r²SCAN predicts that sodium incorporated on the indium sublattice in CdIn2O4 (cadmium indate) (I41/amd) (1 in 8) has a length of lattice vector a of 6.496 Å, a unit-cell edge length c of 9.303 Å, a mean dopant-site bond length (CN = 6) of 2.354 Å and an atomic volume change ΔΩ/Ω0 of 0.794 %.

HSE06 predicts that the (001) surface of YNiO3 (Pnma) (5.1 Å film) (remark: doubtful: it includes the strain energy of another functional's geometry) has a γ_surf of 1.14 J m⁻².